Simulation summary

2H-AlN, Co atom occupying an Al lattice site, charge +1, spin 5/2, about C3v symmetry, nucleus: N with 4 Al at 1.88 to 1.91 Å, 3.08 Å from the atom with the most spin / r2SCAN on HSE06 geometries (remark: in a test radical the isotropic part was over 25% off the all-electron value) / isotropic ¹⁴N hyperfine coupling a: -0.27 MHz / axial ¹⁴N hyperfine coupling b (A∥ = a + 2b): 0.14 MHz
hexagonal GaN, Os atom occupying a Ga lattice site, charge +3, spin 1, about C3v symmetry, nucleus: N with 1 Os at 1.86 Å and 3 Ga at 2.07 to 2.09 Å, 1.86 Å from the atom with the most spin, mean of 3 alike / HSE / isotropic ¹⁴N hyperfine coupling a: 0.42 MHz / axial ¹⁴N hyperfine coupling b (A∥ = a + 2b): -2.18 MHz / quadrupole coupling eQVzz/h of ¹⁴N: 1.14 MHz / field-gradient asymmetry η: 0.26 / net spin on the atom (in its Voronoi cell): 0.131 electrons / net s spin on the atom (in its PAW sphere): 0.002 electrons